DFT results

Task: estimate the r²SCAN result for neutral Pd on the Ni site (PdNi) in PdNi2Si2 (space group P4/mbm, tetragonal) (relative to the pure elements, supercell of 30 atoms).
Answer: formation enthalpy 0.3 eV

Q: What does HSE06 give for a neutral O vacancy (4-fold site) in PtAgBi2O6 (space group R3) (30-atom cell, from the pure elements) (remark: doubtful: it includes the strain energy of another functional's geometry)?
A: The formation enthalpy is 1.4 eV.